Computed values

At the r²SCAN+rVV10 level, Hf0.5Zr0.5O2:Gd (Pca2₁, 6.25% cation-site substitution, 1.56% of O sites vacant for charge balance) (lattice-matched to the polar phase's (111) plane under -1% biaxial strain, own minimum-energy orientation, cation disorder from a single Hf15Zr15Gd2O63 SQS) shows a volume per cation site of 33.59 Å³ and a mean in-plane stress (positive if tensile) of -3.6 GPa.

According to r²SCAN+rVV10, layered hexagonal (held flat) AlN with Ca on 33.3% of the cation sites and Ta on 16.7% of the cation sites (stress-free, one quasi-random Al24Ca16Ta8N48 cell) has a volume per cation site of 25.08 Å³ and a c/a ratio of 1.203.

According to r²SCAN+rVV10, t-ZrO2:Ni (P42/nmc) with 6.25% Ni on the cation sublattice and 3.12% charge-compensating V_O on the O sublattice (σ = 0, single SQS configuration, Zr30Ni2O62) has a volume per cation site of 33.25 Å³ and a net spin moment of the cell (from a start with parallel spins) of 4 μB.

According to r²SCAN+rVV10, wurtzite GaN with Lu on 33.3% of the cation sites (stress-free, one quasi-random Ga32Lu16N48 cell, lowest unconstrained path found for polarization reversal in 48 formula units) has a volume per cation site (at the transition state) of 26.01 Å³, a c/a ratio (at the transition state) of 1.559 and a computed band gap (at the transition state) of 2.04 eV.

At the r²SCAN+rVV10 level, AlN (wurtzite), Be content 4.17% and Ge content 4.17% of cation sites (σ = 0, single SQS configuration, Al44Be2Ge2N48) shows a volume per cation site of 20.58 Å³, a c/a ratio of 1.604 and a mean internal parameter u of 0.3812.

At the r²SCAN+rVV10 level, wurtzite GaN with Sc on 8.33% of the cation sites ((0001) film at -2% biaxial strain, one quasi-random Ga44Sc4N48 cell, uniform polarization reversal through the layered hexagonal structure) shows a volume per cation site (at the transition state) of 23.18 Å³, a c/a ratio (at the transition state) of 1.727 and a computed band gap (at the transition state) of 2.52 eV.

According to r²SCAN+rVV10, wz-Al0.83Sc0.17N with a cation-site Ga concentration of 16.7% (zero external stress, single Al32Sc8Ga8N48 SQS cell, concerted ferroelectric switching via layered hexagonal geometry) has a volume per cation site (at the transition state) of 21.00 Å³, a c/a ratio (at the transition state) of 1.275 and a computed band gap (at the transition state) of 2.66 eV.

At the r²SCAN+rVV10 level, ZrO2:Cr (Pca2₁, 12.5% cation-site substitution, 3.12% of O sites vacant for charge balance) (unstressed, one Zr28Cr4O62 SQS, uniform polarization inversion, SA-type oxygen displacement across the cation planes, Pbcm structure on the path) (remark: includes an atom's hop to another site) shows a volume per cation site (at the transition state) of 33.20 Å³ and a computed band gap (at the transition state) of 1.89 eV.